Calculated properties

[DFT (PBEsol)] AgCoF6K2 in Fm-3m: electronic DOS in a window of about ±0.2 eV centered on the Fermi energy = 0.980 states/eV per atom, DOS spin polarization near EF = -70.79 %, maximum local spin moment = 2.746 Bohr magnetons
[vdW-DF] MoNbCN in R3m: ΔHf = -0.57 eV/atom
[SevenNet-l3i5 (machine-learned potential)] Br6Cs2HgP in P4/mmm: ΔHf = -0.98 eV/atom
[r2SCAN meta-GGA] In2Ga2P3As in R3m, +2% uniaxial strain along [0001]: mean lateral strain ε_lat = -0.409 %
[DFT (PBE)] NbPSe4 in Cmmm: atomic volume = 23.6 Å³ per atom
[DFT (PBEsol)] HfSe4Zr in I-4m2, at p = 3 GPa: atomic volume = 23.6 Å³ per atom
[DFT (PBEsol)] AgCuSn in I4mm, at p = 4 GPa: electronic DOS in a window of about ±0.2 eV centered on the Fermi energy = 0.266 states/eV per atom, mean Fermi velocity ⟨vF⟩ = 10.67 10⁵ m/s
[PET-OMat-S (machine-learned potential)] Ge3Sn in P63mc: ΔHf = 0.05 eV/atom
[HSE06 hybrid DFT] BaCuTeF in P4/nmm: calculated Eg^dir = 1.893 eV; vs experiment: band gap = 2.3 eV (P4/nmm, 298 K, bulk)
[rSCAN] Fe4N in Pm-3m, ε = +1% along [001], all other strain components zero: calculated VBM–CBM gap = 0.00 eV
[DFT (PBEsol)] CoSn in Pm-3m: electronic DOS in a window of about ±0.2 eV centered on the Fermi energy = 1.004 states/eV per atom, mean Fermi velocity ⟨vF⟩ = 2.379 10⁵ m/s, DOS spin polarization near EF = -61.46 %, G_Hill = 17.60 GPa, Hill-averaged Young's modulus = 50.64 GPa, c11 = 151.8 GPa
[r2SCAN meta-GGA] As5Ga4In2Sb in P3m1, uniaxial strain ε = +1% along [11-20]: cell length a = 4.163 Å, lattice parameter c = 20.51 Å, mass density = 5.386 g cm⁻³, average distance from each atom to its closest neighbor = 2.522 Å, minimum first-shell coordination distance d_min of In = 2.598 Å, longest In bond length in the first coordination shell = 2.722 Å
[DFT (PBE)] ClFLi2 in P4/mmm: lowest optical phonon frequency at Γ (imaginary shown as negative) = -257.5 cm^-1, mean high-frequency relative permittivity = 2.536, directionally averaged long-wavelength refractive index = 1.593, Δn (ne − no) = -0.035
[r2SCAN meta-GGA] Cd2Ge2Sr in I4/mmm, keeping the SrZn2Ge2 lattice: average distance from each atom to its closest neighbor = 2.655 Å, mean distance between the cadmium site and the 4 closest atoms = 2.637 Å
[PET-MAD-S 1.6 (machine-learned potential)] AuPt in R-3m: compression modulus = 183 GPa
[CHGNet 0.3.0 (machine-learned potential)] L10 PtZn in P4/mmm, at 9 GPa (remark: doubtful: it relaxed to a cell whose proportions differ from the given one's by over 8%): lowest optical phonon frequency at Γ (imaginary shown as negative) = 135.6 cm^-1